- clean InP(110) surface, reaction CBr4(g) → CBr3* + Br* (dissociative adsorption; CBr3 goes to the P atom and Br to the In atom) at two bonded surface atoms (bare In and bare P), 1.47 nm² cell: r²SCAN+rVV10 length of the new C-P bond in the product 1.87 Å, length of the new Br-In bond in the product 2.52 Å